rev-vdW-DF2 gives the band of the Al-C stretch of CH3 bonded to Al (mixed with the antisymmetric Al-O stretch of O bonded to two Al and C; one mode per cell) at the reacting site after the step O-SiMe3* + [AlMe2(OiPr)]2 → O-Al2Me3(OiPr)2* + SiMe4 (earlier: SiMe3(NMe2) binds at O-H and loses NMe2 as HNMe2) on alpha-cristobalite SiO2 (101) surface carrying 4.9 × 10¹⁴ single silanols/cm² (cell area 1.6 nm²) (remark: not checked against measurements; the product may have lower forms; less sure, as it couples to atoms that were held) an IR intensity per cell with the field normal to the surface of 1.8 km/mol.